formula & space group & case & theory & remark & result \\
\hline
Co3AlSi5 & C2/c & - & DFT (r2SCAN) & - & a 12.01 Å; b lattice parameter 5.357 Å; c-axis length 7.593 Å; mass per unit volume 4.941 g/cm³; average nearest-neighbor distance 2.302 Å; β (conventional cell) 108.7 ° \\
Sn$_2$ZrHfSe$_8$ & P$\bar{3}$m1, no. 164 & As substitutional on Se (AsSe) (site 2 of 4), sublattice concentration 1/24 & r²SCAN+D3(BJ) & - & a 3.784 Å; c-axis length 24.94 Å; ⟨d$_{NN}$⟩ (dopant site, 3-fold coordination) 2.718 Å; volume change per atom -0.159 % \\
Nb$_3$NaO$_8$ & Pmmn, no. 59 & N substitutional on O (NO) (site 4 of 5), sublattice concentration 1/32 & DFT (r2SCAN) & - & a 3.794 Å; b lattice parameter 8.813 Å; c-axis length 10.23 Å; ⟨d$_{NN}$⟩ (dopant site, 2-fold coordination) 2.061 Å; volume change per atom 0.294 % \\
AgZnTe2 & I-42d & - & DFT (r2SCAN) & - & a 6.279 Å; c-axis length 12.05 Å; mass per unit volume 5.990 g/cm³; average nearest-neighbor distance 2.657 Å; shortest interatomic contact 2.630 Å \\
Ga$_3$In$_5$Te$_3$Se$_5$ & P1, no. 1 & - & r²SCAN+D3(BJ) & - & a 4.035 Å; b lattice parameter 7.017 Å; c-axis length 17.40 Å \\
Sn$_4$SbP$_2$ & R$\bar{3}$m, no. 166 & - & DFT (r2SCAN) & - & a 4.108 Å; c-axis length 36.38 Å \\
Si$_4$GeSn$_3$ & P3m1, no. 156 & In substitutional on Sn (InSn) (site 1 of 3), dopant: In, 16.7% & DFT (r2SCAN) & - & a 4.146 Å; c-axis length 13.80 Å; ⟨d$_{NN}$⟩ (dopant site, 4-fold coordination) 2.607 Å; volume change per atom -0.020 % \\
Ga$_2$In$_5$P$_4$As$_3$ & Cm, no. 8 & Si substitutional on P (SiP) (site 3 of 4), sublattice concentration 1/12 & DFT (r2SCAN) & - & a 7.173 Å; b lattice parameter 4.142 Å; c-axis length 24.03 Å; ⟨d$_{NN}$⟩ (dopant site, 4-fold coordination) 2.544 Å; volume change per atom 0.274 % \\
chalcopyrite CuBSe$_2$ & - & In substitutional on Cu (InCu), sublattice concentration 1/10 & DFT (r2SCAN) & - & a 5.401 Å; c-axis length 9.583 Å; ⟨d$_{NN}$⟩ (dopant site, 4-fold coordination) 2.825 Å; volume change per atom 3.399 % \\
Ga$_2$STe$_2$ & Imm2, no. 44 & - & DFT (r2SCAN) & - & a 4.139 Å; b lattice parameter 12.02 Å; c-axis length 5.881 Å \\
PbGa$_{20}$N$_9$P$_{12}$ & Cm, no. 8 & - & DFT (r2SCAN) & - & a 6.250 Å; b lattice parameter 10.82 Å; c-axis length 20.83 Å \\
RuBaO$_3$ & P6$_3$mc, no. 186 & - & DFT (r2SCAN) & - & a 5.751 Å; c-axis length 5.077 Å \\
In$_3$Au$_4$Sb & Pmm2, no. 25 & Hg substitutional on Au (HgAu) (next to 2 Au, 3 In and 4 Sb), dopant: Hg, 12.5% & DFT (r2SCAN) & - & a 3.985 Å; b lattice parameter 4.103 Å; c-axis length 10.81 Å; ⟨d$_{NN}$⟩ (dopant site, 9-fold coordination) 3.041 Å; volume change per atom 2.653 % \\
hexagonal Co$_3$N & - & F substitutional on N (FN), sublattice concentration 1/6 & DFT (PBEsol) & - & a 4.574 Å; c-axis length 4.233 Å; ⟨d$_{NN}$⟩ (dopant site, 6-fold coordination) 2.093 Å; volume change per atom 3.959 % \\
BiLa$_4$As$_2$ & P2$_1$/m, no. 11 & - & DFT (r2SCAN) & - & a 4.439 Å; b lattice parameter 14.58 Å; c-axis length 7.527 Å \\
Ga$_6$PdPtBa$_2$ & R$\bar{3}$m, no. 166 & - & DFT (r2SCAN) & - & a 6.583 Å; c-axis length 17.91 Å; mass per unit volume 7.369 g/cm³; average nearest-neighbor distance 2.689 Å; shortest interatomic contact 2.462 Å \\
CuGeAsTe & R3m, no. 160 & C substitutional on As (CAs), sublattice concentration 1/7 & DFT (r2SCAN) & - & a 4.028 Å; c-axis length 20.04 Å; ⟨d$_{NN}$⟩ (dopant site, 4-fold coordination) 2.034 Å; volume change per atom -4.423 % \\
Ba2TiO4 & P21/c & Si substituting for Ti, 1 in 4 & DFT (r2SCAN) & - & a 6.063 Å; b lattice parameter 7.641 Å; c-axis length 11.86 Å; ⟨d$_{NN}$⟩ (dopant site, 4-fold coordination) 1.648 Å; volume change per atom -2.386 % \\
Cu$_5$Co$_6$Ru$_3$ & P3m1, no. 156 & Ag substitutional on Ru (AgRu) (site 2 of 3), dopant: Ag, 16.7% & DFT (PBEsol) & doubtful & a 2.561 Å; c-axis length 28.64 Å; ⟨d$_{NN}$⟩ (dopant site, 12-fold coordination) 2.651 Å; volume change per atom 0.901 % \\
NaYP2O7 (sodium yttrium diphosphate) & P21, No. 4 & lithium dopant on a sodium site (LiNa), 1 out of 4 & DFT (PBEsol) & - & a 7.080 Å; b lattice parameter 5.281 Å; c-axis length 8.703 Å; ⟨d$_{NN}$⟩ (dopant site, 6-fold coordination) 2.463 Å; volume change per atom -1.358 % \\
BaAgBi & P-6m2 & As substituting for Bi, 25% As & DFT (r2SCAN) & - & a 4.845 Å; c-axis length 4.788 Å; ⟨d$_{NN}$⟩ (dopant site, 3-fold coordination) 2.621 Å; volume change per atom -4.421 % \\
V$_2$Se$_3$ & Cm, no. 8 & Mn substitutional on vanadium (Mn$_\text{V}$) (site 2 of 3), sublattice concentration 1/12 & DFT (r2SCAN) & - & a 6.275 Å; b lattice parameter 10.86 Å; c-axis length 6.547 Å; ⟨d$_{NN}$⟩ (dopant site, 9-fold coordination) 2.982 Å; volume change per atom 9.925 % \\
FeBa$_3$O$_4$ & R$\bar{3}$c, no. 167 & Ga substitutional on Fe (GaFe), sublattice concentration 1/4 & DFT (r2SCAN) & - & a 7.867 Å; c-axis length 16.87 Å; ⟨d$_{NN}$⟩ (dopant site, 3-fold coordination) 1.825 Å; volume change per atom 0.136 % \\
Zn$_2$Hg$_2$Cd$_3$S$_7$ & Cm, no. 8 & Ga substitutional on Hg (GaHg) (site 1 of 2), sublattice concentration 1/6 & DFT (r2SCAN) & - & a 6.999 Å; b lattice parameter 4.041 Å; c-axis length 23.57 Å; ⟨d$_{NN}$⟩ (dopant site, 4-fold coordination) 2.306 Å; volume change per atom -0.589 % \\
Ta$_2$ScYO$_8$ & C2, no. 5 & P substitutional on O (PO) (site 4 of 4), sublattice concentration 1/16 & DFT (r2SCAN) & - & a 6.939 Å; b lattice parameter 11.01 Å; c-axis length 5.068 Å; average distance from the dopant site to its nearest neighbor 2.411 Å; volume change per atom 4.859 % \\
Sn$_2$Pb$_3$MgTe$_6$ & P$\bar{1}$, no. 2 & S substitutional on Te (STe) (next to 3 Pb and 3 Sn), sublattice concentration 1/18 & DFT (r2SCAN) & - & a 4.497 Å; b lattice parameter 9.050 Å; c-axis length 10.06 Å; ⟨d$_{NN}$⟩ (dopant site, 6-fold coordination) 3.093 Å; volume change per atom -0.872 % \\
MnMoFe$_2$ & Immm, no. 71 & - & DFT (PBEsol) & - & a 4.069 Å; b lattice parameter 4.071 Å; c-axis length 5.760 Å; mass per unit volume 9.140 g/cm³; average nearest-neighbor distance 2.492 Å; mean nearest-neighbour (NN) distance of molybdenum for a coordination number of 8 2.493 Å \\
Fr2HCl & R-3m & - & DFT (r2SCAN) & - & a 4.830 Å; c-axis length 23.96 Å \\
Ga3Al3P4As2 & P-4m2 & In substituting for Ga (next to 4 As), 1 in 12 & DFT (r2SCAN) & - & a 3.929 Å; c-axis length 16.63 Å; ⟨d$_{NN}$⟩ (dopant site, 4-fold coordination) 2.572 Å; volume change per atom 0.957 % \\
TaW3Mo2N6 & P3m1 & - & DFT (r2SCAN) & - & a 2.959 Å; c-axis length 18.86 Å \\
FeMnSr$_3$O$_7$ & I4mm, no. 107 & F substitutional on O (FO) (next to 1 Fe and 1 Mn), sublattice concentration 1/28 & DFT (r2SCAN) & - & a 3.827 Å; c-axis length 20.15 Å; ⟨d$_{NN}$⟩ (dopant site, 2-fold coordination) 2.097 Å; volume change per atom 1.009 % \\
ScS & P63/mmc & W substituting for Sc, 1 in 18 & DFT (PBEsol) & - & a 3.501 Å; c-axis length 6.425 Å; ⟨d$_{NN}$⟩ (dopant site, 6-fold coordination) 2.520 Å; volume change per atom -1.784 % \\